Formula & Space group & Functional & Bulk modulus B0 [GPa] \\
\hline
Zn7HgSe7Te & P3m1 & Stillinger-Weber (force field) & 69 \\
Nb2Sn2S7Se & P3m1, trigonal & rVV10 & 41 \\